Simulation summary

Crystal  Space group  Case  Functional  Remark  Result
gaseous InH2(NEt2)  -  name: (diethylamido)dihydridoindium  ωB97M-V//ωB97X-D3(BJ)  -  N 2p character of the vertically ionized orbital 71 %; H 1s character of the vertically ionized orbital 13 %; In 5p character of the vertically ionized orbital 7 %; C 2p character of the vertically ionized orbital 6 %; rms radius of the hole orbital for vertical ionization 1.6 angstrom
MgCl$_{2}$(s)  R-3m  etch reaction MgCl2(s) + 2 Hhfac(g) → Mg(hfac)2(g) + 2 HCl(g)  HSE06-D3(BJ)//r²SCAN+rVV10  only r2SCAN+rVV10 has a lab check's verdict  overall reaction energy per atom removed 1.40 eV
gaseous TeH(CF3)  -  -  PBE0-D3(BJ)  -  dipole moment μ 1.58 D; E$_{HOMO}$ -7.04 eV; calculated energy difference between the LUMO and the HOMO 5.39 eV; vibrational zero-point energy 53.5 kJ/mol; entropy at 298 K and standard pressure 333 J/(mol K); harmonic frequency of the mode with the highest IR intensity 1112 cm^-1
amorphous SiO2 with 4.1 OH per nm²  -  reaction O-SiHMe(OEt)* + H2O → O-SiHMe(OH)* + EtOH (co-reactant's ligand exchange; following O-H* + SiHMe(OEt)2 → O-SiHMe(OEt)* + EtOH; the grafted Si is bonded to one O of the surface), 1.45 nm² cell  transition-state theory on HSE06-D3(BJ)//r²SCAN+rVV10  r2SCAN+rVV10 missed its lab check on barriers; one patch of a glass that a learned potential made  log₁₀ of the rate of crossing the barrier from the gas, per free site, in s⁻¹, at p = 1 Torr and T = 100 °C -5.6; log₁₀ of the rate of crossing the barrier from the gas, per free site, in s⁻¹, at p = 1 Torr and T = 200 °C -4.2; log₁₀ of the rate of crossing the barrier from the gas, per free site, in s⁻¹, at p = 1 Torr and T = 300 °C -3.3; log₁₀ of the rate of crossing the barrier from the gas, per free site, in s⁻¹, at p = 1 Torr and T = 400 °C -2.6; log10 of the rate constant in s⁻¹ from the adsorbed state at 100 °C -1.1; log10 of the rate constant in s⁻¹ from the adsorbed state at 200 °C 1.5
NiAl  Pm-3m  free-standing 1.07 nm thick (111) film, 13 atomic layers, both faces Al-terminated, with 7.1 H atoms/nm² adsorbed in an ordered layer on the top face  PBEsol on rescaled r²SCAN geometries  not checked against measurements  adsorption energy per H atom relative to ½ H$_{2}$ (negative = bound, no ZPE) -0.33 eV
cubic Y2O3  Ia-3  interstitial Au  r²SCAN with HSE06 band edges  a lower state may be missing; spin-orbit coupling matters here, and is left out; less sure for a partly filled d or f shell; the carriers may be the host's own; an unsure finite-size correction; a charge may not be stable; the host's gap may be too narrow  (4+/3+) transition level above the valence band 0.30 eV; (4+/3+) transition level below the conduction band 5.35 eV
In(NMe2)3 adsorbed on fluorinated bixbyite In2O3(111), with 10.1 F per nm²  -  coverage 0.56 per nm², intact  RPBE-D3//r²SCAN+rVV10  not checked against measurements; the gap nearly closes, so it's sensitive to the cell and method; one of several forms of this termination; counts from the monomer, though the vapour can be largely dimers; a bond of the surface opens  adsorption energy, defined as E(adsorbate/surface) − E(surface) − E(free adsorbate) -2.81 eV
amorphous InGaZnO$_{4}$ surface with OH at an areal density of 6.9 nm⁻²  -  surface Ga atom (bonded to 3 O, and to O of the adsorbate; 1.2 Å below the adsorbate-free surface's top heavy atom) beside reacted MeOH (split into CH3O (on Ga) and H (on O)), surface concentration Γ = 0.86 nm⁻²  PBEsol ΔSCF on r²SCAN+rVV10 geometries  its lab check passed, but had no case like this; one small patch, and a learned potential made the glass; the surface is metastable, as it has a lower form; its calibration, in a metal, may not carry over; other products may be lower  Ga 2p3/2 core-level binding energy (CLBE, from the surface's pre-adsorption vacuum level, aligned to one measured peak) 1121.86 eV